cubic Rb2LiLuCl6 [Fm-3m], Se(Cl), 16.7% Se-doped | PBEsol | total spin magnetic moment of the cell: 1 μ_B | largest atomic spin magnetic moment: 0.565 μ_B
TiTaFeCo [F-43m], neutral Ta-on-Fe antisite, 32-atom cell | PBEsol (remark: doubtful) | total spin magnetic moment of the cell: 11.05 μ_B
monoclinic K2Li2ZrTe4 [C2], Y(Zr), 1/4 substitution | vdW-DF2 (remark: doubtful) | total spin magnetic moment of the cell: 0.169 μ_B | largest atomic spin magnetic moment: 0.020 μ_B
double perovskite Ca2CoWO6, neutral Vac(Co), cell size N_atoms = 40 | PBE0-1/3 | total spin magnetic moment of the cell: 11 μ_B
tetragonal Al5P4Sb [I-4], neutral Vac(Sb), cell size N_atoms = 40 | rMS-RPBEl | total spin magnetic moment of the cell: 0.999 μ_B | largest atomic spin magnetic moment: 0.041 μ_B
orthorhombic SnSi7C8 [Fmm2], In(Si) (site 1 of 3), 1/14 substitution | r²SCAN (remark: doubtful) | total spin magnetic moment of the cell: 0.278 μ_B | largest atomic spin magnetic moment: 0.054 μ_B
orthorhombic Al10Ge2O19 [Cmc2_1], N(O) (site 15 of 15), 1/38 substitution | r²SCAN+D3(BJ) | total spin magnetic moment of the cell: 1 μ_B | largest atomic spin magnetic moment: 0.630 μ_B
NaAlPb2O6 [R3], Pd substituting for Na, 1 in 4 | SCAN+rVV10 (remark: doubtful: the moment doesn't fit the electron count, so bands are partly filled on this k-mesh) | total spin magnetic moment of the cell: 1.628 μ_B | largest atomic spin magnetic moment: 1.381 μ_B
tetragonal Cs2Sr2AsSb [P4mm], neutral Sr(Cs) (14-fold site), cell size N_atoms = 24 | SCAN (remark: doubtful) | total spin magnetic moment of the cell: 0.109 μ_B | largest atomic spin magnetic moment: 0.003 μ_B
rhombohedral La2Se3 [R-3c], P(Se), 8.33% P-doped | WC | total spin magnetic moment of the cell: 1 μ_B | largest atomic spin magnetic moment: 0.616 μ_B
trigonal Ta2VO6 [P-31m], neutral native vanadium interstitial, cell size N_atoms = 27 | WC (remark: doubtful: the moment doesn't fit the electron count, so bands are partly filled on this k-mesh) | total spin magnetic moment of the cell: 9.896 μ_B | largest atomic spin magnetic moment: 2.212 μ_B
orthorhombic Zn3V2O8 [Cmce], Ag(Zn) (site 2 of 2), 1/6 substitution | PBEsol | total spin magnetic moment of the cell: 1 μ_B | largest atomic spin magnetic moment: 0.426 μ_B
trigonal Pb3TiSn2O9 [P3m1], neutral Vac(Sn) (site 1 of 2), cell size N_atoms = 30 | vdW-DF (remark: doubtful: the moment doesn't fit the electron count, so bands are partly filled on this k-mesh) | total spin magnetic moment of the cell: 2.502 μ_B | largest atomic spin magnetic moment: 0.762 μ_B
Fe2Pd9Ni [P4/mmm], neutral Ni vacancy, 48-atom cell | PBEsol (remark: doubtful) | total spin magnetic moment of the cell: 39.01 μ_B
zincblende MgS, neutral Vac(Mg), cell size N_atoms = 54 | vdW-DF-C09 | total spin magnetic moment of the cell: 2 μ_B | largest atomic spin magnetic moment: 0.380 μ_B
orthorhombic MgVO3 [Cmcm], Nb(Mg), 1/6 substitution | r²SCAN | total spin magnetic moment of the cell: 9 μ_B | largest atomic spin magnetic moment: 1.916 μ_B
trigonal Ba5Co5O14 [P-3m1], F(O) (site 1 of 3), 1/14 substitution | r²SCAN | total spin magnetic moment of the cell: 10 μ_B | largest atomic spin magnetic moment: 2.909 μ_B
trigonal Na2IrF6 [P-31m], neutral Vac(Na), cell size N_atoms = 27 | r²SCAN+D3(BJ)-ATM | total spin magnetic moment of the cell: 4 μ_B | largest atomic spin magnetic moment: 0.744 μ_B
Ti4Pt3NiGe4 [Amm2], neutral Ge vacancy (next to 1 Ni, 3 Pt and 6 Ti), 24-atom cell | WC | total spin magnetic moment of the cell: 0.019 μ_B | largest atomic spin magnetic moment: 0.004 μ_B
Ga2Al4P3As3 [P3m1], Hg substituting for Al (site 4 of 4), 1 in 16 | PBEsol+D3 (remark: doubtful: the moment doesn't fit the electron count, so bands are partly filled on this k-mesh) | total spin magnetic moment of the cell: 0.556 μ_B | largest atomic spin magnetic moment: 0.045 μ_B
hexagonal Y3MnAl3Ge2 [P-62m], neutral Vac(Y), cell size N_atoms = 27 | HSE06 (remark: not the ground state; doubtful) | total spin magnetic moment of the cell: 9.545 μ_B
triclinic AlSeO4F [P-1], neutral Vac(F), cell size N_atoms = 28 | LDA | total spin magnetic moment of the cell: 1 μ_B
trigonal PbCo2F6 [P-31m], neutral O(i), cell size N_atoms = 27 | PBEsol | total spin magnetic moment of the cell: 20 μ_B | largest atomic spin magnetic moment: 2.664 μ_B
TlMo2O2Cl7 [Pmmn], neutral Cl vacancy (site 2 of 3), 24-atom cell | DD-RSH-CAM | total spin magnetic moment of the cell: 3 μ_B | largest atomic spin magnetic moment: 0.997 μ_B
rhombohedral SrBi2O4 [R-3m], Pb(Bi), 1/8 substitution | LDA (remark: doubtful: the moment doesn't fit the electron count, so bands are partly filled on this k-mesh) | total spin magnetic moment of the cell: 0.777 μ_B | largest atomic spin magnetic moment: 0.134 μ_B
NaNiAsO4 [R-3], Sn substituting for As, 1 in 6 | r²SCAN | total spin magnetic moment of the cell: 11 μ_B | largest atomic spin magnetic moment: 1.671 μ_B
4Hb-TaSe2, Ti(Ta) (site 2 of 2), 1/12 substitution | HSE06+D3(BJ) (remark: doubtful: the run may have ended in a false, metastable or unconverged electronic or spin state) | total spin magnetic moment of the cell: 0.035 μ_B | largest atomic spin magnetic moment: 0.008 μ_B
triclinic MgCd4S3Se2 [P1], neutral Vac(Cd) (site 3 of 4), cell size N_atoms = 30 | mBEEF | total spin magnetic moment of the cell: 2 μ_B | largest atomic spin magnetic moment: 0.379 μ_B
monoclinic CuCrGeS4 [C2/m], neutral Ge(S) (next to 1 Cr, 1 Cu and 2 Ge), cell size N_atoms = 28 | PBEsol+SOC (remark: doubtful: the moment doesn't fit the electron count, so bands are partly filled on this k-mesh) | total spin magnetic moment of the cell: 1.235 μ_B | largest atomic spin magnetic moment: 2.784 μ_B | maximum absolute local orbital moment: 0.021 μ_B
tetragonal Y2CdSe4 [I4_1/amd], P(Se), 1/16 substitution | HSE06 (remark: doubtful) | total spin magnetic moment of the cell: 0.500 μ_B | largest atomic spin magnetic moment: 0.143 μ_B
monoclinic KH3Cu2S2O10 [C2/m], neutral Cu(i), cell size N_atoms = 36 | EV93 (remark: doubtful: the moment doesn't fit the electron count, so bands are partly filled on this k-mesh) | total spin magnetic moment of the cell: 2.358 μ_B | largest atomic spin magnetic moment: 0.574 μ_B
double perovskite Ba2CdWO6 [Fm-3m], neutral Vac(Ba), cell size N_atoms = 30 | r²SCAN | total spin magnetic moment of the cell: 1.998 μ_B | largest atomic spin magnetic moment: 0.289 μ_B